According to DFT-r2SCAN, the point defect Bi_Ta (site 3 of 4) in Ta4MoSe10 (No. 8) (1 out of 12) (remark: doubtful: it includes the strain energy of another functional's geometry) has a substitution energy of 3.92 eV.
According to DFT-r2SCAN, the point defect Ni_Ir in SrCaIr2Si2 (No. 99) (1 out of 8) has a substitution energy of 1.02 eV.